DFT results

When SiC (P3m1) (-2% biaxial strain in the (11-20) plane) is calculated with MGGAC, the hole conductivity effective mass (directional harmonic mean) is 0.568 m₀. Experimentally, unstrained SiC (alpha, wurtzite, P63mc) has a hole mass of 1 m_e (300 K).